{"compound": "Y2Rh3Si", "space_group": "P6_3/mmc", "system": "(10-10) surface plane, 14.2 Å thick layer", "method": "r2SCAN+SOC", "electron work function [eV]": 3.22}
{"compound": "Mg2TiIr5B2", "space_group": "P4/mbm", "system": "iridium-site platinum (PtIr) (4-fold site), 1 out of 20", "method": "DFT-HSE06", "density of states within about 0.4 eV of the Fermi energy [states/eV per atom]": 0.153}
{"compound": "Rb2PdO2", "space_group": "Immm", "system": "F substituting for O, 1 in 14", "method": "DD-RSH-CAM", "calculated maximum bandgap in the neighbourhood of the Fermi energy [eV]": 4.282, "calculated energy separation between the highest filled and lowest empty states [eV]": 4.282, "total spin magnetic moment of the cell [μ_B]": 1, "largest on-site spin moment [μ_B]": 0.753}
{"compound": "Mg6Bi2N", "space_group": "Fm-3m", "system": "(111) surface plane, 5.2 Å thick layer", "method": "DFT-r2SCAN", "mean nearest-neighbour distance [Å]": 2.437, "geometric slab thickness excluding atomic radii [Å]": 3.679, "shortest interatomic distance d_min [Å]": 2.201}